DFT results

rhombohedral scandium oxide (Sc₂O₃) (R3̄c), -2% [11̄00] uniaxial strain by rev-vdW-DF2 => energy relative to the unstrained cell 3.427 meV/atom, uniaxial stress, positive in tension -4.671 GPa
Zn5S2Se2Te (I-4m2), +1% uniaxial strain along [001] by DFT (LDA) => energy relative to the unstrained cell 0.359 meV/atom, uniaxial stress, positive in tension 0.543 GPa
monoclinic Zr₂Ti₂Si₃Ge (Pm), ε_biax = +2.4% in the (100) plane by PET-OMat-S (machine-learned potential) => energy relative to the unstrained cell 14.11 meV/atom, mean in-plane stress, positive in tension 5.498 GPa
Ta2TiC3 (Immm), -1% biaxial strain in the (010) plane by SevenNet-0 (machine-learned potential) => energy relative to the unstrained cell 4.342 meV/atom, mean in-plane stress, positive in tension -6.545 GPa
KNaTa2O6 (P4/mmm), +2.4% biaxial strain in the (110) plane, other dimensions held by SevenNet-0 (machine-learned potential) => energy relative to the unstrained cell 19.61 meV/atom, mean in-plane stress, positive in tension 9.717 GPa
tetragonal barium strontium titanium oxide (BaSrTi₂O₆) (I4mm), under biaxial strain of +2.4% in the (001) plane, other dimensions fixed by MACE-MPA-0 (machine-learned potential) => energy relative to the unstrained cell 16.72 meV/atom, mean in-plane stress, positive in tension 8.114 GPa
B1 AlN, ε_biax = +1% in the (111) plane by DFT (PBEsol) => energy relative to the unstrained cell 3.554 meV/atom, mean in-plane stress, positive in tension 6.952 GPa
monoclinic CoNiGeSi (P2₁), +3% [010] uniaxial strain, lateral dimensions fixed by PET-MAD-S 1.6 (machine-learned potential) => energy relative to the unstrained cell 6.959 meV/atom, uniaxial stress, positive in tension 6.060 GPa